First-principles data

Compound; Case; Method; Remark; Result
gas-phase reaction Al(C2H5)2F → AlH(C2H5)F + C2H4; -; PBE0-D3(BJ); "the same calculation in ωB97M-V missed its lab check on main-group barriers; the saddle lies below the separated products"; "activation enthalpy at 298 K (one step) 135.9 kJ/mol; activation entropy at 298 K and 1 bar (one step) -19 J/(mol K)"
amorphous In-Ga oxide (In:Ga = 2:1); Ga atom (bonded to 5 O at 1.86 to 2.00 Å), defect-free, quenched sample 2; LAK on r2SCAN geometries; "such values missed their lab check; a learned potential made the glass"; quadrupole coupling C_Q of ⁷¹Ga 9.0 MHz
low-density a-InGaZnO4 model with ρ = 5.53 g·cm⁻³; "In atom (bonded to 6 O; 3.04 Å from the defect) at interstitial H (charge +1; as a hydroxyl; nearest metals Zn at 2.4 Å, Ga at 2.5 Å, Ga at 2.5 Å, In at 2.6 Å and In at 3.0 Å)"; LAK on r2SCAN geometries; "such values missed their lab check, which had only other elements; a learned potential made the glass"; quadrupole coupling C_Q of ¹¹⁵In 144 MHz
amorphous In-Ga-Zn-O (In:Ga:Zn = 5:1:6); "O atom (bonded to 4 In; 2.29 Å from the defect) at an O vacancy (charge +2; the missing O was bonded to 4 In; nearest metals In at 1.8 Å, In at 2.2 Å, In at 2.2 Å, In at 2.8 Å and In at 3.6 Å)"; r²SCAN; "such values missed their lab check; a learned potential made the glass; includes a lasting rearrangement of the glass; the sign means little, as η is near 1"; "quadrupole coupling C_Q of ¹⁷O 1.85 MHz; field-gradient asymmetry η 0.91"